formula, space group, theory, result
Ta2Nb3C2N3, P-6m2, MACE-MPA-0 (machine-learned potential), c44 76.45 GPa; Voigt-Reuss-Hill Poisson ratio ν_VRH 0.340; polycrystalline longitudinal elastic wave velocity vl 6.993 km s⁻¹; shear sound speed (polycrystalline) 3.440 km s⁻¹; Debye temperature ΘD from the average sound velocity 514.2 K
RbKAuAs, Ama2, DFT-LDA, calculated minimum direct band gap 0.921 eV
LaY2Ga, Pmm2, MS-PBEl, electronic density of states near the Fermi level (within about 0.2 eV) 1.324 states/eV per atom; average band velocity magnitude at EF 2.031 10⁵ m/s
ordered Mg0.75Hg0.25O, Imm2, rMS-RPBEl, calculated Eg 0.96 eV